amorphous InGaZnO4 (cooled at 270 K/ps), O atom (bonded to 1 In and 2 Ga; 3.65 Å from the defect) at interstitial H (charge -1; as H on metal; nearest metals In at 1.8 Å, In at 1.9 Å, In at 2.6 Å, Zn at 3.2 Å and In at 3.6 Å); r2SCAN (remark: such values missed their lab check; a learned potential made the glass; usually not the lowest form at this charge); ¹⁷O quadrupole coupling C_Q (eQV_zz/h) 5.37 MHz; quadrupole asymmetry parameter η 0.60
reaction cyclo[C(CH2CH3)CH2CHCHCHCH]* → PhEt* + H* on Ru(10-11), PhEt: ethylbenzene; RPBE//rev-vdW-DF2 (remark: not checked against measurements); reaction energy relative to isolated adsorbed species, without coadsorbate interactions -0.68 eV
Cl in place of one Rh atom 1.2 Å below the Rh(110) surface, Cl relaxes off the site; RPBE on rescaled rev-vdW-DF2 geometries (remark: the same calculation in rev-vdW-DF2 missed its lab check on pure metals); energy to replace one rhodium atom with chlorine, referred to gaseous HCl less half a molecule of H2 and to solid rhodium 0.30 eV; energy of the impurity at this site relative to the same kind of site 5.2 Å deep (negative means more stable here) -3.53 eV
the aqueous conversion of [Zn(C4H2O4)(H2O)5] (octahedral, singlet, ligand bound by 1 carboxyl O) to [Zn(C4H2O4)(H2O)3] (trigonal bipyramidal, singlet, ligand bound by 2 carboxyl O), balanced by liquid water; ligand, in any protonation state: maleate; ωB97M-V/SMD//B3LYP-D4 with no outer waters (remark: not checked against measurements); ΔG°(25 °C) -2.7 kJ/mol
reaction PtCl2(CO)2(g) + 2/3 Si3H8(g) → PtSi(s) + SiCl2(g) + 2 CO(g) + 8/3 H2(g); r2SCAN+rVV10//rev-vdW-DF2 (remark: this method missed its lab check, putting depositions too far uphill); ΔE_elec of reaction -0.41 eV; Gibbs free energy of reaction at 200 °C and 1 bar partial pressure of each gas -2.99 eV; Gibbs free energy of reaction at 300 °C and 1 bar partial pressure of each gas -3.47 eV; Gibbs free energy of reaction at 400 °C and 1 bar partial pressure of each gas -3.95 eV
Mo(110) surface with a 1/2 ML (2×1) oxygen overlayer in threefold sites, F atom (bonded to Mo, and to 2 Mo of the surface; one of 2 alike) of intact adsorbed MoF6, surface coverage 0.89 nm⁻²; PBEsol ΔSCF on r2SCAN+rVV10 geometries (remark: its lab check passed, but had no case like this; partly dissociated, with a bond stretched by over 18%; at best metastable, as a reacted form is lower; a bond of the surface opens); F 1s binding energy (referenced to the Fermi level, calibrated to one measured line) 684.77 eV
amorphous SiO2 of ordinary density, built by bond switching, reaction Si-O + HF → Si-F + H-O of one molecule with one Si-O bond, at one 1.63 Å bond picked as typical, with the attacked Si bonded to 4 O, and the leaving O to 2 Si at an angle of 130° to the bond; rev-vdW-DF2 on r2SCAN+rVV10 geometries (remark: not checked against measurements; the glass is a bond-switching model); initial-state energy (molecule next to the bond) referenced to the free gas and the bare glass -0.39 eV
gas-phase reaction GaH2(OEt) → GaH(OEt) + H; CCSD(T)//PBE0-D3(BJ) (remark: not checked against measurements); enthalpy of bond dissociation at 298 K 338.1 kJ/mol
aminated monoclinic HfO2(001), with 3.8 bridging NH2 and 3.8 bridging OH per nm², band of the bend of OH bonded to two Hf (the lower in wavenumber of 2 such; 4 modes per cell), 1.1 nm² cell; PBEsol (remark: not checked against measurements); infrared intensity per cell for polarization perpendicular to the surface 52 km/mol
otherwise clean (10-10)-oriented GaN surface, reaction H2(g) + CH3* → H* + CH4(g) (exchange with a surface group; the molecule's H atom bonds to the surface group's C atom, and the rest of the molecule stays on the surface) at a surface Ga atom, N-H at a neighbouring site, 1.32 nm² periodic surface cell; r2SCAN+rVV10; Bader net atomic charge on the reacting Ga atom, transition state 1.64 e; Bader net atomic charge on the reacting C atom, transition state -0.45 e
Al5W in P6322, hexagonal, V_AlV_W; r2SCAN (remark: not checked against measurements; uses lower magnetic states in which it wasn't relaxed); E_bind (Al vacancy and W vacancy, isolated defects minus complex) 0.38 eV
elementary step *Al(acac)(CH3)2 → *Al(CH3)2 + *acac on IrAl(110) (Al/Ir-terminated), acac: acetylacetonate; harmonic transition-state theory on r2SCAN+rVV10//rev-vdW-DF2 (remark: the same calculation in rev-vdW-DF2 missed its lab check on barriers; a bond is so stretched that an adsorbate may be little more than its pieces; the saddle has no imaginary mode on a rigid slab; the barrier may be far too high, as the path may not begin at the reactant's lowest pose; DFT didn't follow the whole path); base-10 logarithm of the forward reaction rate constant in s⁻¹ at 200 °C 0.2; base-10 logarithm of the forward reaction rate constant in s⁻¹ at 300 °C 2.7; base-10 logarithm of the forward reaction rate constant in s⁻¹ at 400 °C 4.5
NiSi (MnP-type), (110) twin boundary, Al on Si site, solute swapped for a Si atom 1.9 Å from the plane of the boundary, one per 0.68 nm² of boundary area; r2SCAN (remark: not checked against measurements); energy change on moving the solute from a substitutional site in bulk NiSi to the segregation site 0.00 eV
HfZrO4 in Pc, interstitial O next to interstitial O, polar orthorhombic phase, Hf and Zr in alternate (001) planes, charge +1, spin 1/2, about C1 symmetry, nucleus: O with 2 Hf at 2.04 to 2.15 Å and 1 Zr at 2.19 Å, 2.44 Å from the atom with the most spin; PBEsol on HSE06 geometries (remark: this charge is never the stable one); isotropic part of the ¹⁷O hyperfine tensor -5.15 MHz; uniaxial hyperfine constant b of the oxygen-17 nucleus (A∥ = a + 2b) -12.4 MHz; C_Q(¹⁷O) 0.95 MHz; Voronoi spin population of the atom 0.079 electrons
interstitial Cu in organosilicate glass (SiCOH) with a CH3/Si ratio of 2/3, charge state +1, averaged over cells; r2SCAN (remark: not checked against measurements; the glass is a bond-switching model); effective migration barrier over 10 Å, measured from the lowest site 0.78 eV
amorphous Hf2Si2O5N2 network, reaction Hf-N + HF → Hf-F + H-N of one molecule with one Hf-N bond, attack at the Hf of one HfO3N4 unit, 2.21 Å bond picked for low saddle-point energy, leaving N attached to 2 Si and 2 Hf at 94°, 94° and 142° to this bond; r2SCAN+rVV10 (remark: this method missed its lab check on reaction energies; a learned potential made the glass; other bonds change too; the search is unsure in glasses with a metal; the molecule splits at another bond first; the attacked bond doesn't fully break); Gibbs energy of reaction Δ_rG (25 °C, all partial pressures 1 bar) -0.88 eV; Gibbs energy of reaction Δ_rG (400 °C, all partial pressures 1 bar) -0.28 eV; Gibbs energy of reaction Δ_rG (900 °C, all partial pressures 1 bar) 0.49 eV
gaseous ZnMe2(NH3), name: amminedimethylzinc; B2GP-PLYP-D3(BJ)//ωB97X-D3(BJ) (remark: not checked against measurements); IE_v 8.55 eV; AIE 7.66 eV
[Ni(H2O)6]²⁺ + CH4N2O ⇌ [Ni(CH4N2O)(H2O)5]²⁺ + H2O in water, ligand, in any protonation state: urea; ωB97M-V/C-PCM//B3LYP-D4 with no outer waters (remark: the same calculation in ωB97M-V/SMD missed its lab check); decadic logarithm of the complexation constant at 25 °C 2.9
C in Fd-3m, Zn on C's site; r2SCAN (remark: the spin is unsure); unpaired electron count at charge 0 2; unpaired electron count at charge -1 1; unpaired electron count at charge -2 0.0; μ_Zn in the PAW sphere at defect charge state q = 0 0.36 μB; μ_Zn in the PAW sphere at defect charge state q = -1 0.19 μB
CH3OH* dissociation to CH3O* + H* on Si-terminated IrSi(011) (cell axes ordered b < a < c); RPBE//rev-vdW-DF2; transition-state energy relative to the adsorbed reactant 0.27 eV; saddle-point energy with respect to the gaseous reactant -0.11 eV
clean Pt(111) surface, reaction Hf(NMe2)4 → C8H23HfN4* + H* (by C-H scission; Hf(NMe2)4 = tetrakis(dimethylamido)hafnium) at a full inhibitor layer of ethanol (bound by EtOH → C2H5O* + ½ H2; 4.2 per nm²), less one molecule per cell,, in-plane cell area 1.67 nm²; optB88-vdW//r2SCAN+rVV10 (remark: not checked against measurements; from a constrained structure, not a true saddle); transition-state energy relative to the separated reactants -1.72 eV; shift of the transition-state energy by the inhibitor, inhibited less uninhibited surface, each at its best site 1.19 eV
a-Al2O3 with a surface OH coverage of 7.2 per nm², bis(ethylcyclopentadienyl)ruthenium adsorbed on a full inhibitor layer of aniline (bound by aniline + OH* → C6H6N* + H2O; 4.5 per nm²), less one molecule per cell,, in-plane cell area 1.11 nm²; r2SCAN+rVV10 (remark: crowded by its periodic images; one patch of a glass that a learned potential made; the slab has a lower form); shortest Ru–H distance between the molecule and an inhibitor (Ru in the molecule, H in the inhibitor) 3.11 Å; height of the precursor's Ru relative to the undisturbed layer's topmost non-H atom 2.9 Å; net Bader charge of the adsorbed molecule 0.00 e
MoN in Pnma, Ni migration by the vacancy mechanism, on Mo's site, paired with a vacancy of Mo, axes b < c < a; optB86b-vdW on r2SCAN geometries (remark: not checked against measurements; the perfect host can distort, which makes this less sure; activation energies built on it missed their lab check); E_m along [010] 2.46 eV; upper bound on the 3D migration barrier 2.93 eV; highest transition-state energy among the impurity hops, referenced to the ground-state impurity–vacancy complex 0.85 eV
AlN, Bi atom occupying an Al lattice site, charge state 0, 1×10²⁰ defects per cm³; r2SCAN + T-matrix and Boltzmann transport (remark: this method missed its lab check); phonon thermal conductivity normal to the c-axis at 300 K 94.8 W/m-K; lattice contribution to the thermal conductivity in the c direction at 300 K 98.2 W/m-K